Computed values

C_O in HfO2 (Pca2_1) (charge +1, spin 1/2, on the O site with 4 Hf at a mean 2.18 Å, about C1 symmetry, nucleus: O with 1 C at 1.44 Å and 4 Hf at 2.13 to 2.74 Å, 1.44 Å from the atom with the most spin) was studied in r2SCAN on HSE06 geometries (remark: the electron may be partly the host's own), where its quadrupole coupling eQVzz/h of ¹⁷O equals -7.98 MHz and its net spin on the atom (in its Voronoi cell) equals 0.101 electrons.
the reaction HCOOH* → HCO* + OH* on Ru(0001) precovered with 1.3 (EtCp) per nm² (1.59 nm² of surface per periodic cell) was studied in harmonic transition-state theory on RPBE//rev-vdW-DF2 (remark: any barrier to entering the layer is left out), where its log10 of the reaction probability per collision from the gas (300 °C, if the layer doesn't block it) equals -8.7.
Within TASK on r2SCAN geometries, SiGe (F-43m) with In replacing 0.926% of the Ge atoms (2.2×10²⁰ cm⁻³) (ordered alloy phase, periodic dopants in the neutral charge state, undoped r2SCAN lattice vectors, spin-orbit effects omitted) (remark: not checked against measurements) is found to have a number of free holes per dopant of 1.
Within HSE06 hybrid DFT, an O atom (bonded to 2 Si at 1.61 Å with an angle of 132°; 6.1 Å into the amorphous SiO2 from the interface) in a stack of o-Hf0.5Zr0.5O2(100)/a-SiO2 heterostructure (remark: one small model of the interface; the alloy is an ordered stand-in) is found to have an intrinsic-atomic-orbital (IAO) charge of O (ground state) of -0.93 e.
The Al_Si-V_Si complex in Si (charge -2, spin 1/2, about C2h symmetry, nucleus: Si with 4 Si at 2.36 to 2.39 Å, 4.02 Å from the atom with the most spin, mean of 4 alike) was studied in HSE06 hybrid DFT (remark: the isotropic part lacks core polarization), where its isotropic ²⁹Si hyperfine coupling a equals -6.02 MHz and its axial ²⁹Si hyperfine coupling b (A∥ = a + 2b) equals -1.35 MHz.
MoCl5 adsorbed on a full inhibitor layer of acetylacetone (enol) (bound by Hacac + OH* → C5H7O2* + H2O; 2.0 per nm²) on amorphous TiO2 with 4.1×10¹⁴ OH/cm² (1.46 nm² surface unit cell, gas-phase pressure of 10 Pa) was studied in transition-state theory on optB88-vdW//r2SCAN+rVV10 (remark: not checked against measurements; one patch of a glass that a learned potential made; with estimated vibrations), where its log10 of the equilibrium fractional coverage by the intact molecule, ignoring reactions (400 °C) equals -5.3.
Within rev-vdW-DF2, the formation of Mo(NH)F* and HF* from Mo(NH)F2* and H* on the (001) facet of β-Mo2N terminated by both molybdenum and nitrogen (remark: this method missed its lab check) is found to have an activation barrier from the separately adsorbed reactants of 1.55 eV.
Ruthenium diffusing interstitially in Nb (Im-3m) was studied in optB86b-vdW on r2SCAN geometries (remark: not checked against measurements; activation energies built on it missed their lab check), where its migration barrier (in all three dimensions) equals 0.10 eV.
A Ga atom (bonded to 4 O; 3.01 Å from the defect) at an O vacancy holding one H (charge +1; as H on metal; the missing O was bonded to 2 In and 1 Ga; nearest metals Ga at 1.9 Å, In at 2.1 Å, In at 2.5 Å, Ga at 3.5 Å and In at 3.5 Å) in amorphous InGaZnO4 (cooled at 270 K/ps) was studied in r2SCAN meta-GGA (remark: not checked against measurements; a learned potential made the glass; without the cell's charged background, about 0.2 eV higher per unit of positive charge; with the core hole its sign may differ), where its initial-state Ga 1s binding-energy shift (relative to its element's mean in the defect-free film) equals 0.08 eV and its initial-state Ga 1s binding-energy shift (relative to the same atom without the defect) equals 0.06 eV.
the reaction 1/3 [CuCl]3(g) + 1/3 NH3(g) → Cu(s) + 1/6 N2(g) + HCl(g) was studied in ωB97M(2) with measured sublimation enthalpies (remark: the same calculation in ωB97M-V missed its lab check), where its reaction enthalpy at 298 K equals 0.28 eV.
single Cu atom on freestanding InSe monolayer with one Se vacancy in the top Se layer (adsorption minimum, atom coming from beneath the sheet) was studied in r2SCAN+rVV10 (remark: this method missed its lab check), where its height above the sheet's mid-plane equals -2.67 Å.
Within HSE06 hybrid DFT, Sn on In's site in bixbyite In2O3 (Ia-3) (on the 8a site with 6 O neighbours at a mean 2.18 Å) is found to have a distance from the Sn atom to its nearest neighbour, O (charge +1) of 2.09 Å and a displacement of the Sn atom from the lattice site (charge +1) of 0.00 Å.
Within ωB97X-D3(BJ), gaseous Mo(NtBu)H⁻ (triplet, anion of: (tert-butylimido)hydridomolybdenum) (remark: a ground state's spin is unsure) is found to have a Hirshfeld charge on the Mo atom of -0.18 e, a Hirshfeld charge on the tert-butylimido ligand of -0.53 e, a Hirshfeld charge on the lone H on the central Mo of -0.28 e, a Hirshfeld spin population on the Mo atom of 2.08, a Hirshfeld spin population on the tert-butylimido ligand of -0.09 and a Hirshfeld spin population on the lone H on the central Mo of 0.01.
Within ωB97M(2)//PBE0-D3(BJ), the gas-phase reaction Mo(iPr-amd)3 + NH3 → Mo(NH2)(iPr-amd)2 + HiPr-amd (iPr-amd: N,N'-diisopropylacetamidinato) (remark: not checked against measurements; the saddle lies below the separated products; the barrier from the reactants' complex may be much higher) is found to have an activation enthalpy at 298 K (one step, from separated reactants) of 21.0 kJ/mol.
Within CCSD(T)//ωB97X-D3(BJ), the gas-phase dissociative electron attachment e⁻ + AlFBr → AlBr⁻ + F (remark: not checked against measurements) is found to have a thermochemical threshold energy at 0 K of 4.38 eV.
I adatom overlayer on Si-terminated MoSi2(112) (tetragonal phase) (1.24 nm² of surface per periodic cell) was studied in optB88-vdW//rev-vdW-DF2 (remark: not checked against measurements; the surface itself rearranges), where its mean formation energy per adsorbate (5.6 per nm², against I2(g)) equals -1.40 eV, its mean formation energy per adsorbate (6.5 per nm², against I2(g)) equals -1.30 eV, its mean formation energy per adsorbate (7.3 per nm², against I2(g)) equals -1.23 eV, its mean formation energy per adsorbate (8.1 per nm², against I2(g)) equals -1.11 eV, its mean formation energy per adsorbate (8.9 per nm², against I2(g)) equals -0.90 eV and its mean formation energy per adsorbate (9.7 per nm², against I2(g)) equals -0.76 eV.
Within a collision-limit estimate on CCSD(T)//PBE0-D3(BJ), the gas-phase reaction Cu(acac)(SMe2) → Cu(acac) + Me2S (acac: acetylacetonato) (remark: not checked against measurements) is found to have a log10 of an upper bound on the high-pressure rate constant in s⁻¹ (200 °C) of 3.9, a log10 of an upper bound on the high-pressure rate constant in s⁻¹ (300 °C) of 6.4 and a log10 of an upper bound on the high-pressure rate constant in s⁻¹ (400 °C) of 8.1.
Within r2SCAN+rVV10, hydroxylated wurtzite ZnO(0001) bearing 5.6 μ-OH per nm², after Cl replaced 5.5 OH per nm² (simulation cell with a 1.08 nm² cross-section parallel to the surface) (remark: the polar slab has an unscreened field) is found to have a highest occupied level of the slab (relative to vacuum) of -7.37 eV and a lowest unoccupied level of the slab (relative to vacuum) of -5.63 eV.
the gas-phase dissociative electron attachment e⁻ + WO(NMe2) → W(NMe2) + O⁻ was studied in PBE0-D3(BJ)//ωB97X-D3(BJ) (remark: not checked against measurements), where its thermochemical threshold energy at 0 K equals 6.01 eV.
an isolated pair of neutral As and Hf atoms (lowest electronic state found, the interaction energy over the bare nuclei's repulsion) was studied in scalar-relativistic r2SCAN (remark: not checked against measurements), where its screening function (0.35 Å apart) equals 0.0842, its screening function (0.4 Å apart) equals 0.0651, its screening function (0.45 Å apart) equals 0.0514, its screening function (0.5 Å apart) equals 0.0410, its screening function (0.6 Å apart) equals 0.0262 and its screening function (0.7 Å apart) equals 0.0167.
Within ωB97M-V//ωB97X-D3(BJ), gaseous CH3CF2CF2 (remark: not checked against measurements) is found to have an adiabatic electron affinity (the anion is in loosely held pieces) of 1.53 eV.
the reaction cyclo[CCHCH(O)CH2CH2CH]* + O* → cyclo[CCCH2CH2CH(O)CH]* + OH* on W(110) was studied in rev-vdW-DF2, where its C-H distance in the transition state (breaking bond) equals 1.59 Å, its H-O distance in the transition state (forming bond) equals 1.27 Å, its magnitude of the transition state's imaginary frequency (rigid slab) equals 1479 cm-1, its net Bader charge on the adsorbate in the transition state equals -2.72 e and its zero-point correction to the forward barrier equals -0.13 eV.
Within LAK on r2SCAN geometries, an In atom (bonded to 5 O; 2.91 Å from the defect) at interstitial H (charge -1; as a hydroxyl; nearest metals In at 2.6 Å, Ga at 2.7 Å, In at 2.8 Å, In at 2.9 Å and In at 2.9 Å) in a-InGaZnO (In:Ga:Zn = 2:2:1) (remark: such values missed their lab check, which had only other elements; a learned potential made the glass; the structure isn't a minimum in HSE06; metals trap two of the electrons, and in HSE06 such forms are almost never as stable as charge +1; includes a lasting rearrangement of the glass; the sign means little, as η is near 1) is found to have a quadrupole coupling C_Q of ¹¹⁵In of 194 MHz.
Within ωB97M-V//ωB97X-D3(BJ), an intermediate of the gas-phase oxidative addition Rh(EtCp) + SiH4 → RhH(EtCp)(SiH3) (S = 1, with both the original and the newly formed bonds) (remark: not checked against measurements) is found to have an enthalpy at 298 K relative to the separated reactants of -104.2 kJ/mol.